Calculated properties

## triclinic K2U3O8(IO3)4 [P-1, triclinic]
r²SCAN results
bulk modulus B: 26 GPa

## tetragonal BaAu12 [I4/mmm, tetragonal]
r²SCAN results
bulk modulus B: 117 GPa

## monoclinic Y4CTe2S [P2/m, monoclinic]
r²SCAN results
bulk modulus B: 82 GPa

## orthorhombic Pd2PtGa [Fmmm, orthorhombic]
r²SCAN results
bulk modulus B: 186 GPa

## orthorhombic Ca4NiCu3 [Pmm2, orthorhombic]
r²SCAN results
bulk modulus B: 42 GPa

## tetragonal LaCo2Sb2 [P4/nmm, tetragonal]
r²SCAN results
bulk modulus B: 107 GPa

## monoclinic NaBa2Ni3O6 [C2/m, monoclinic]
r2SCAN+U results
bulk modulus B: 87 GPa

## monoclinic CsHSeO4 [P21/c, monoclinic]
r²SCAN results
bulk modulus B: 16 GPa

## delta-Er2S3 [P21/m]
r²SCAN results
bulk modulus B: 75 GPa

## tetragonal CaY2In2 [P4/mbm, tetragonal]
r²SCAN results
bulk modulus B: 52 GPa

## monoclinic Cs4FeO4 [P21/c, monoclinic]
r2SCAN+U results
bulk modulus B: 24 GPa

## Sc2Mg2Rh [I4/mmm]
r²SCAN results
bulk modulus B: 63 GPa

## cubic HfAuIn [F-43m, cubic]
r²SCAN results
bulk modulus B: 125 GPa

## monoclinic CaSn5Se6 [C2/m, monoclinic]
r2SCAN+rVV10 results
bulk modulus B: 54 GPa

## FeRh2Cu [Fm-3m]
r²SCAN results
bulk modulus B: 212 GPa

## orthorhombic perovskite GdGaO3
r²SCAN results
bulk modulus B: 196 GPa